First-principles data

interstitial N at the coincidence interface of Al3Sc(111) with N-terminated WC-type TaN(0001), Γ = 1/0.87 atoms/nm², 1:4 interface supercell, twisted by 0°, TaN lattice strained -1.6% and -1.6%
functional: DFT-PBEsol
remark: the same calculation in r2SCAN missed its lab check; an idealized interface, with no sites tried inside the TaN; the conductor would break within itself first; the fracture surfaces are metastable
Rice-Wang change in the work of separation per solute atom (negative if embrittling) (solute on the TaN fracture surface): 1.68 eV

Cl at the Mo(110)/TiN(001) coincidence interface, Γ = 1/0.84 atoms/nm², 12:10 interface supercell, twisted by 26.2°, TiN lattice strained -1.9% and -4.1%
functional: DFT-PBEsol
remark: the same calculation in r2SCAN missed its lab check; an idealized interface, with no sites tried inside the TiN; the fracture surfaces are metastable
Rice-Wang change in the work of separation per solute atom (negative if embrittling) (solute on the Mo fracture surface): -3.59 eV

W substituting for Ir at the Σ3 (112)[1-10] symmetric tilt grain boundary in CsCl-type IrAl, one solute atom per 0.88 nm²
functional: DFT-PBEsol
remark: not checked against measurements
Rice-Wang change in the work of separation per solute atom (negative if embrittling) (solute left where the cleavage finds it): 1.00 eV

Ru at the [1-10] Σ19 (116) symmetric tilt grain boundary in bcc Mo, solute concentration at the boundary of 1 atom/0.61 nm²
functional: DFT-PBEsol
remark: only its sign in r2SCAN was checked against measurements
Rice-Wang change in the work of separation per solute atom (negative if embrittling) (solute at its most stable site on either fracture surface): 0.04 eV